{"compound": "GaAs", "system": "vacancy on the arsenic sublattice (V_As), charge +2, spin 1/2, about C3v symmetry, nucleus: As with 4 Ga at 2.45 to 2.46 Å, 6.03 Å from the atom with the most spin, mean of 6 alike", "method": "PBEsol on HSE06 geometries", "remark": "this charge is never the stable one; the isotropic part lacks core polarization; in a test radical the isotropic part was over 25% off the all-electron value", "isotropic ⁷⁵As hyperfine coupling a [MHz]": 18.3, "axial ⁷⁵As hyperfine coupling b (A∥ = a + 2b) [MHz]": 1.32}